HISS run on Sc2RuCo (space group #123), (110) surface, 4.4 Å film (remark: doubtful: the cells may be in different spin or electronic states, so their differences needn't come from the stated change) finished: magnetic moment per atom = 0.5 μB/atom
r²SCAN run on KH2CoPO5 (space group #31) finished: maximum local spin moment = 2.656 μB
HSE06 run on Sc3InAl2N6 (space group #12), neutral point defect Vac_Al, 36-atom cell finished: computed widest band gap in the vicinity of the Fermi level = 2.673 eV, computed gap between the highest occupied and lowest unoccupied levels = 0.000 eV
PBEsol run on Nb4SiBi2 (space group I4/mcm), (100) surface, 10.5 Å film finished: surface energy σ = 1.6 J/m2
r²SCAN run on Sr4AsPClBr (space group #10) finished: θ_D from elastic constants = 242.5 K
MVS run on WMoSeTe3 (space group #31) finished: hole effective mass (harmonic mean over directions) = 1.239 mₑ
PBEsol run on Sn2Ge5Se2Te5 (space group #8), neutral point defect Sn_Ge (site 4 of 5), 42-atom cell, from the pure elements finished: formation energy = -0.3 eV
OFR2 run on anatase (TiO2), K substituting for Ti, 1 in 10 (remark: doubtful: it includes the strain energy of another functional's geometry) finished: energy of substitution = 11.4 eV
r²SCAN run on BaPtGa (space group #198), neutral point defect Vac_Ga, 24-atom cell finished: electronic density of states near the Fermi level (within about 0.4 eV) = 0.519 states/eV per atom
PBEsol run on La2Ru3Ni (space group #166), point defect Hf_La, 1 in 8 finished: energy of substitution = -0.1 eV
PBEsol run on inverse Heusler Mn2FeAl (space group #216), (110) surface, 8.0 Å film (remark: doubtful) finished: electronic density of states near the Fermi level (within about 0.2 eV) = 1.062 states/eV per atom, spin polarization near the Fermi level = 8.40 %, maximum local spin moment = 3.014 μB
r²SCAN run on K3Ta2NbO9 (space group Cmmm), Ti substituting for Nb, 1 in 4 (remark: doubtful: the moment doesn't fit the electron count, so bands are partly filled on this k-mesh) finished: net spin magnetic moment per cell = 0.827 μB, maximum local spin moment = 0.036 μB
TASK run on GaBr2, (001) film, about 10 Å thick, with I for the outermost Br finished: valence band maximum below the vacuum level = 6.7 eV
PBEsol run on K3YB2O6 (space group #58), point defect Cl_O (site 2 of 2), 1 in 24 finished: energy of substitution = 4.6 eV
LDA run on Cr4InAlC2 (space group #187), (11-20) surface, 7.2 Å film (remark: doubtful) finished: computed band gap = 0.0 eV
HISS run on NiCu3 (space group #139), (100) surface, 8.9 Å film (remark: doubtful: it includes the strain energy of another functional's geometry) finished: surface energy σ = 1.7 J/m2